DFT-r2SCAN predicts that Hf2Mn3Ir (R-3m, No. 166) (remark: the magnetic order is undecided) has a net magnetization of 0.0 μB per atom. DFT-r2SCAN gives Sr2FeAl3O8 (P21) a largest local moment of 3.67 Bohr magnetons, a saturation magnetization of 0.00 T and an E(lowest non-FM order) − E(FM) of -1 meV per magnetic atom. DFT-r2SCAN predicts that LuPt5 (Cmmm, No. 65) has a clean-limit coherence length (r2SCAN) of 481 nm, a clean-limit London penetration depth (r2SCAN) of 52 nm, a λ × mean-squared phonon energy of 73.3 meV² and an Allen-Dynes logarithmic average frequency ωln calculated with the r2SCAN functional of 11.1 meV. HSE06 with spin-orbit coupling where it matters, at 300 K predicts that monoclinic Gd2MoO6 (remark: without spin-orbit coupling) has a HSE06 electron DOS mass of 11.44 m_e. DFT-r2SCAN predicts that FeAl5 (I4/mcm, No. 140) has a principal plasma energy ratio ħω_p,mid/ħω_p,max of 0.80, a solar-weighted absorptance of a planar surface of 43 %, a light transmittance τv of a layer of thickness 10 nm under daylight illumination of 16 %, a plasmonic figure of merit −ε′/ε″ at 633 nm of 0.00, a reflectance at 633 nm of 53 % and a variation of reflectance R with polarisation at 633 nm of 16 points. DFT-r2SCAN predicts that SrNiGe (Pnma, No. 62) has a mass density of 5.38 g/cm³, a formation energy ΔEcp relative to the most competing phases of -32 meV per atom, an energy of cohesion of 3.99 eV per atom and a density of states at the Fermi level of 0.54 per eV per atom. Boltzmann equation in r²SCAN+U predicts that TlCu5V3O13 (P-1, No. 2) has a relative contribution of phonon coherences to the lattice thermal conductivity at room temperature (BTE, r2SCAN+U) of 50.08 % and a mode-averaged phonon linewidth normalized by frequency at room temperature in r2SCAN with a Hubbard U correction of 4.9 %. DFT-r2SCAN gives Mg2Te3O8 (C2/c, No. 15) a bulk modulus B of 50 GPa. r²SCAN+rVV10 gives Ca2Ga2SeS4 (P-3m1, No. 164) a lattice thermal conductivity along the most conductive direction at room temperature (dispersion-corrected r2SCAN) of 10.6 W/m-K. DFT-r2SCAN predicts that SrAuO2 (C2/m, No. 12) (temperature: 300, carriers: electrons, doping: 19) has a longitudinal (P-wave) modulus fed into AMSET of 139 GPa. r²SCAN's bands fitted to HSE06's (with spin-orbit coupling) predicts that CuAu-type CuGaS2 has a HSE06 band gap of the underlying bands, including spin–orbit coupling of 1.73 eV. r²SCAN+rVV10 gives BiTaO4 (Pbcn) a formation energy of -2.4 eV per atom. DFT-HSE06 gives HgGa4Sb4Te (R3m) a net magnetization of 0.0 μB per atom. DFT-r2SCAN predicts that Ti2Zn2Al (I4/mmm, No. 139) has a largest local moment of 0.54 Bohr magnetons, a saturation magnetization of 0.00 T, an abs((N_↑ − N_↓)/(N_↑ + N_↓)) at EF of 0.00 % and an E(lowest non-FM order) − E(FM) of -6 meV per magnetic atom. DFT-r2SCAN gives the (211) SrPd4As2 surface (P4_2/mnm, No. 136) a surface energy γ of 1.0 J/m^2. r²SCAN+rVV10 gives the (221) La3GdO surface (Pm-3m, No. 221) a surface energy γ of 1.1 J/m^2.